At the PBE0-D3(BJ)//ωB97X-D3(BJ) level, the dissociative (e,2e) reaction of gas-phase SiCl3(OH) leading to neutral SiCl2(OH) and the Cl⁺ ion (remark: not checked against measurements) shows a thermochemical reaction threshold ΔE(0 K) of 17.65 eV.
At the r2SCAN+rVV10 level, a Cl atom (in Cl3H3MoN2; bonded to Mo; one of 2 alike) of the adsorbed product of the step O-MoCl4* + N2H4 → O-MoCl3(NHNH2)* + HCl (earlier: MoCl5 binds at O-H and loses Cl as HCl) on α-cristobalite SiO2(101) slab with single (Q3) silanols at a coverage of 4.9 nm⁻² (areal coverage of 0.61 per square nanometer) (remark: the product may have lower forms) shows a bond distance R(Cl–Mo) of 2.28 angstrom and a vertical offset Δz from the highest non-H atom of the pre-adsorption surface of 2.1 angstrom.
At the rev-vdW-DF2 level, the reaction Al(N(CH3)2)(Me-amd)* → Al(N(CH3)2)* + Me-amd* on Al-terminated θ-CuAl2(001) (Me-amd: N,N'-dimethylacetamidinate) shows an aluminum-nitrogen distance in the activated complex (bond being broken) of 2.28 angstrom, a modulus of the imaginary harmonic frequency of the transition structure on a rigid slab of 56 cm⁻¹, a q_Bader(ads) at the TS of -0.85 e and a ZPE difference between transition state and initial state of 0.02 eV.
According to DFT (r2SCAN), Ga/Ta co-substituted Pca2₁ Hf0.5Zr0.5O2 (Ga on 6.25% of cation sites, Ta on 6.25% of cation sites) (zero pressure, single Hf14Zr14Ga2Ta2O64 SQS realization, uniform (no nucleation or domain walls) switching via Pbcm with through-plane O displacement past the cations) (remark: the same calculation in r2SCAN+rVV10 missed its lab check; real films switch at far lower fields) has an Ec,int from the path's maximum slope, forward direction of 15.2 MV/cm and an Ec,int from the path's maximum slope, backward direction of 14.8 MV/cm.